optB88-vdW gives trigonal Sn₄ZrSe₁₀ (P3̄m1, no. 164) a heat of formation of -0.53 eV/atom.
PET-OMAD-S (machine-learned potential) predicts that monoclinic SnGeSb₄Se₈ (Cm, no. 8) has a heat of formation of -0.21 eV/atom.
SevenNet-0 (machine-learned potential) predicts that trigonal Cu₂InScO₄ (P3̄m1, no. 164) has a heat of formation of -1.79 eV/atom.
LDA gives rhombohedral Hf₂IrAgSn₂ (R3m, no. 160) a heat of formation of -0.54 eV/atom.
PET-MAD-S 1.6 (machine-learned potential) predicts that trigonal HfZrN₂ (P3m1, no. 156) has a heat of formation of -1.95 eV/atom.
PBE predicts that rhombohedral LiAgSbNbO₆ (R3, no. 146) has a heat of formation of -1.69 eV/atom.
PBEsol predicts that W2MoO9 (Cmmm) has a heat of formation of -2.11 eV/atom.
rev-vdW-DF2 predicts that hexagonal AlB₅N₃P₃ (P6̄m2, no. 187) has a heat of formation of -0.03 eV/atom.
r²SCAN+rVV10 predicts that monoclinic In₄As₃Sb (Cm, no. 8) (remark: doubtful: it includes the strain energy of another functional's geometry) has a heat of formation of -0.30 eV/atom.
revTPSS predicts that Hf2Ti2CN3 (Cm) (remark: doubtful: it includes the strain energy of another functional's geometry) has a heat of formation of -1.65 eV/atom.
PBE+U gives Dy7Eu4Ni4In9 (Cmmm) a heat of formation of -0.44 eV/atom.
PBEsol gives trigonal In₃Ga₃P₅As (P3m1, no. 156) (remark: doubtful: it includes the strain energy of another functional's geometry) a heat of formation of -0.25 eV/atom.